DFT results

Ag [Fm-3m], P on Ag's site
functional: GGA-PBEsol
remark: not checked against measurements
formation energy relative to that of P's most stable site: 0.00 eV